Calculated properties

CHCHCHCHC(C)O* dissociation to CCHCHCHC(C)O* + H* at the (211) surface of iridium
functional: RPBE//rev-vdW-DF2
transition-state energy relative to the adsorbed reactant: 0.95 eV

CH3NH2* dissociation to CH2NH2* + H* at the (10-15) surface of ruthenium
functional: RPBE//rev-vdW-DF2
transition-state energy relative to the adsorbed reactant: 0.70 eV
transition-state energy referenced to the vapour-phase reactant: -0.17 eV

chain-breaking step C6* → CCCC* + C2* on the Co/Si-terminated CoSi(100) slab, chain-C6: a chain of bare carbon atoms
functional: optB88-vdW//rev-vdW-DF2
remark: the same calculation in rev-vdW-DF2 missed its lab check; the barrier may be far too high, as the path may not begin at the reactant's lowest pose
transition-state energy relative to the adsorbed reactant: 1.21 eV

AlH(CH3)Cl_ads → AlH(CH3)_ads + Cl_ads on aluminum-terminated theta-phase CuAl2(001)
functional: RPBE//rev-vdW-DF2
transition-state energy relative to the adsorbed reactant: 0.19 eV
transition-state energy referenced to the vapour-phase reactant: -0.99 eV

SiF3CH3* → CH3* + SiF3* on Si-terminated C54-TiSi2(111)
functional: r2SCAN+rVV10//rev-vdW-DF2
remark: the same calculation in rev-vdW-DF2 missed its lab check
transition-state energy relative to the adsorbed reactant: 1.65 eV
transition-state energy referenced to the vapour-phase reactant: 1.35 eV

*SiIOH → *OH + *SiI on the Si-terminated (110) facet of Mo3Si
functional: optB88-vdW//rev-vdW-DF2
remark: the same calculation in rev-vdW-DF2 missed its lab check
transition-state energy relative to the adsorbed reactant: 0.58 eV

reaction Mo(N(CH3)2)4* → Mo(N(CH3)2)3* + N(CH3)2* on Mo(110) precovered with 4.6 O per nm², periodic surface cell of 1.75 square nanometres
functional: optB88-vdW//rev-vdW-DF2
remark: the same calculation in rev-vdW-DF2 missed its lab check on clean surfaces' barriers; the barrier may be too high, as the path starts above the reactants' lowest state; the saddle has no imaginary mode on a rigid slab
transition-state energy relative to the adsorbed reactant: 0.35 eV
transition-state energy referenced to the vapour-phase reactant: -3.24 eV
transition-state destabilization relative to the clean surface, both energies referenced to the gas (positive = less stable): 0.70 eV

dissociation step Mo(NH3)Cl5(ad) → MoCl5(ad) + NH3(ad) on β-Mo2N(001) with mixed Mo/N termination
functional: RPBE//rev-vdW-DF2
remark: only an estimate, as no saddle converged
transition-state energy relative to the adsorbed reactant: 0.67 eV